First-principles data

- GaTaC2 (No. 160), neutral gallium-on-tantalum antisite (Ga_Ta), 28 atoms per supercell: DFT-PBE (remark: doubtful: the moment doesn't fit the electron count, so bands are partly filled on this k-mesh) total spin magnetic moment of the cell 1.113 μ_B, maximum site-projected spin moment 0.114 μ_B
- C14 HfAl2, neutral hafnium-site vacancy (V_Hf), 36-atom supercell, Al-rich conditions: DFT-PBEsol (remark: doubtful: it includes the strain energy of another functional's geometry) formation energy E_f 1.74 eV
- alpha-sodium metaaluminate, neutral oxygen-site vacancy (V_O), biaxial ε_∥ = +1.2%, (0001) plane in the ordered lattice's basis, cell size 28 atoms: HSE06@PBE calculated width of the largest electronic gap close to E_F 3.720 eV, calculated HOMO-LUMO energy gap ΔE_HL 3.720 eV
- fluorite-type cobalt disilicide, (111) face, thickness t = 6.1 Å: DFT-PBE (remark: doubtful: it includes the strain energy of another functional's geometry) surface formation energy 1.40 J/m^2
- SnO2 (stannic oxide) (No. 122), (110) face, thickness t = 10.3 Å: DFT-PBE surface formation energy 0.44 J/m^2
- L21 MnAu2Al: DFT-PBEsol net magnetization 0.96 μ_B/atom; vs experimental value: saturation moment per atom 1.05 μB (L21, spontaneous magnetisation at 4.2 or 5 K)
- HfO2 (Pca21), neutral H interstitial, 24-atom cell: DFT (LDA) calculated width of the largest electronic gap close to E_F 4.121 eV, calculated HOMO-LUMO energy gap ΔE_HL 0.000 eV; vs experimental value: undoped HfO2 (phase not stated): band gap 5.8 eV (approximate)
- Ba2OS (No. 156): PET-OMAD-S (machine-learned potential) cell volume per atom 33.0 A^3/atom
- Nb2SiN (P4/mmm): DFT-r2SCAN cell volume per atom 13.9 A^3/atom
- paraguanajuatite (bismuth triselenide), freestanding sheet, 2 ML: PBE+D3 E_vac − E_CBM 5.08 eV
- Sb2S3 (antimony(III) sulfide) (No. 166), freestanding sheet, 1L: PBE+D3 E_form -0.22 eV atom⁻¹
- HfSiO4 (hafnium orthosilicate) (No. 65), (010) face, thickness t = 9.7 Å: DFT (LDA) surface formation energy 1.76 J/m^2
- orthorhombic GeS (Pnma), sheet, 2 layers: rev-vdW-DF2 electron effective mass 1.32 m_0
- Ga3PAs2 (Imm2), (010) surface, 11.8 Å film: DFT (LDA) E_vac − E_CBM 4.16 eV
- NiAs-type chromium(II) telluride, (10-10) face, thickness t = 7.0 Å: DFT-PBE net magnetization 1.95 μ_B/atom
- W4Mo (No. 69), (010) face, thickness t = 6.7 Å: DFT-PBE (remark: doubtful: it includes the strain energy of another functional's geometry) surface formation energy 3.28 J/m^2
- Ge2Si2C (No. 8), bismuth substituting for germanium (Bi_Ge) (next to 4 Ge), sublattice concentration 1/12: DFT-r2SCAN density of electronic states g(E) within roughly 0.4 eV on either side of the Fermi level 0.177 states/eV per atom
- 2H-tungsten telluride, freestanding sheet, 1L: rev-vdW-DF2 E_form 0.02 eV atom⁻¹
- In3GaP2As2 (Amm2), neutral As vacancy (next to 4 In), 32-atom cell: DFT-PBEsol mean outward NN displacement Δr around the defect -0.379 angstrom, greatest distance moved by any host atom 0.416 angstrom
- B2 TiZn (Pm-3m), Hf substituting for Ti, 1 in 16: DFT-PBE unit-cell edge length a 3.156 angstrom, mean distance between the dopant and its 8 nearest neighbours 2.783 angstrom, relative change in volume per atom 1.040 %
- BaPtSi3 (I4mm), (100) surface, 6.6 Å film: AM05 (remark: doubtful: it includes the strain energy of another functional's geometry) surface formation energy 1.03 J/m^2
- cubic niobium(IV) carbide: RPBE density of electronic states g(E) within roughly 0.4 eV on either side of the Fermi level 0.378 states/eV per atom
- K2TaNbO6 (No. 225), ruthenium substituting for tantalum (Ru_Ta), sublattice concentration 1/4: r2SCAN+rVV10 total spin magnetic moment of the cell 3 μ_B, maximum site-projected spin moment 1.909 μ_B
- face-centered cubic ruthenium metal, (001) face, thickness t = 13.1 Å: DFT (LDA) work function 5.26 eV; vs experimental value: Ru (P63/mmc): work function 5.52 eV ((001) face, macroscopic work function)
- CoNiSi4 (No. 166): DFT-PBEsol unit-cell edge length a 3.769 angstrom, c 18.51 angstrom, theoretical density 5.032 g/cm^3, mean nearest-neighbour (NN) spacing 2.291 angstrom, minimum interatomic distance 2.276 angstrom
- CrW3C2N2 (No. 42), ε_biaxial = -2.4%, strain plane (001) in the ordered-cell basis: DFT-PBE density of electronic states g(E) within roughly 0.4 eV on either side of the Fermi level 0.359 states/eV per atom
- CoAgCu2Al6 (No. 156): PET-OMat-S (machine-learned potential) E_form -0.24 eV atom⁻¹
- NiAs-type vanadium monophosphide, (10-10) face, thickness t = 5.4 Å: DFT-PBEsol surface formation energy 1.87 J/m^2
- MoSeTe (No. 156), freestanding sheet, 1L: rev-vdW-DF2 E_form -0.36 eV atom⁻¹
- ZrTiTe2Se2, freestanding sheet: DFT (LDA) work function 5.33 eV
- BaSrHfTiO6 (No. 47): DFT-PBE Hill shear modulus 100.9 GPa, Young's modulus E in the Hill approximation 250.8 GPa, highest Γ-point phonon frequency of the simulation cell 761.5 cm^-1, VRH Poisson's ratio 0.243, longitudinal sound speed in the polycrystalline material 6.655 km/s, shear sound speed (polycrystalline) 3.876 km/s
- eta-AuSn4 (No. 68), (001) face, thickness t = 13.1 Å: DFT-PBE (remark: doubtful) density of electronic states g(E) within roughly 0.2 eV on either side of the Fermi level 0.522 states/eV per atom